Task: estimate the r2SCAN+rVV10 result for Ra2Ca2Bi2O (P63/mmc).
Answer: density ρ 6.45 g cm⁻³, energy relative to competing phases 116 meV per atom and cohesive energy per atom 3.84 eV per atom

Task: estimate the r2SCAN+rVV10 result for chalcopyrite copper aluminum telluride.
Answer: density ρ 5.31 g cm⁻³, energy relative to competing phases -32 meV per atom and cohesive energy per atom 3.62 eV per atom
Measurements on it find a density of 5.5 g/cm³ (chalcopyrite).

Task: estimate the DFT-r2SCAN result for Ir$_{2}$LaB$_{2}$ (Fddd).
Answer: formation enthalpy -0.85 eV per atom

Q: What does DFT-r2SCAN give for omega-tungsten diboride?
A: The net spin moment is 0.00 μB/atom.

Q: What does r2SCAN ΔSCF with a full core hole give for a surface with HO–Si(O)(O)–O–Si–Cl dimers at a strain of +1%?
A: The Si 2p binding energy shift of the right atom is 1.73 eV.

Task: estimate the DFT-r2SCAN result for Ag$_{2}$Ca (Imma).
Answer: net spin moment 0.00 μB/atom

Q: What does DFT-HSE06 give for K$_{3}$RbSe$_{4}$ (C2)?
A: The theoretical minimum direct energy gap is 2.64 eV.

Q: What does DFT-PBE give for CsCl-type IrSc (211)?
A: The work function is 3.54 eV.